DFT results

amorphous SiO2 with 4.1 OH/nm², reaction O-H* + Mo(PhEt)2 → O-Mo(PhEt)(PhEt·H)* (Mo(PhEt)2 = bis(ethylbenzene)molybdenum) at a full inhibitor layer of acetic acid (bound by AcOH + OH* → C2H3O2* + H2O; 3.4 per nm²), A = 1.45 nm², P = 10 Pa; transition-state theory on r2SCAN+rVV10 (remark: not checked against measurements; a spectator ligand has slipped on or left its metal; one patch of a glass that a learned potential made; the product can fall back, so it assumes a further step that takes 1 s; the slab has a lower form; with estimated vibrations); log10 of the net rate per site in s⁻¹ at 150 °C, ignoring competing reactions -31.0; log10 of the net rate per site in s⁻¹ at 250 °C, ignoring competing reactions -28.1; log10 of the net rate per site in s⁻¹ at 350 °C, ignoring competing reactions -26.1